compound; space group; method; mean atomic volume [Å³/atom]
BaSrTi2O6; P4/mmm; DFT (PBEsol); 12.2
CuAuCsI3; Ama2; DFT (PBE); 39.3